Simulation summary

compound & symmetry & theory & effective Kane energy in the fit to HSE06's bands [eV] & mass of the lowest empty band at Γ in the fit to HSE06's bands [m₀] & heavy holes' mass along [100] in the fit to HSE06's bands [m₀] \\
\hline
BiNa₂Rb & #225 & an eight-band fit to HSE06 with spin-orbit coupling & 10.90 & 0.014 & 0.56 \\